Simulation summary

| Compound | Space group | Case | measured | Functional | Remark | ΔEf [eV per atom] |
|---|---|---|---|---|---|---|
| BaAgAs | P6_3/mmc | - | - | PET-OMAD-S (machine-learned potential) | - | -0.77 |
| Ca2CrSbO6 | P2_1/m | - | - | PBE+U | - | -2.69 |
| PbAl2TiO6 | I-42m | - | - | r2SCAN meta-GGA | - | -2.64 |
| AgCuIn2Se4 | Ama2 | - | - | PET-OMat-S (machine-learned potential) | - | -0.39 |
| BaPtSi | P2_13 | - | - | PET-OMat-S (machine-learned potential) | - | -0.88 |
| ordered SnS0.5Se0.5 | P4/mmm | - | - | DFT (PBEsol) | - | -0.44 |
| Cs2SnPbI6 | P4/mmm | - | - | DFT (PBEsol) | - | -1.15 |
| PbCd3S4 | R3m | - | - | DFT (PBEsol) | - | -0.52 |
| InSe (indium monoselenide) | F-43m | - | InSe (phase not stated): formation enthalpy = -120 kJ/mol | r2SCAN+D4 | - | -0.33 |
| BiSb (bismuth antimonide) | P4/mmm | started as P4/mmm | - | DFT (PBEsol) | - | 0.05 |
| Li8PbO6 (octalithium plumbate) | R-3 | - | - | SevenNet-0+D3(BJ) (machine-learned potential) | - | -1.83 |
| hexagonal titanium diboride | - | - | formation enthalpy = -292.6 kJ/mol (298 K) | optB88-vdW | doubtful: it includes the strain energy of another functional's geometry | -1.09 |